Computed values

ZrTiGe2 (space group Pmma, No. 51), +1% equibiaxial strain in (001) by DFT (PBE) -> cell volume per atom 17.9 A^3/atom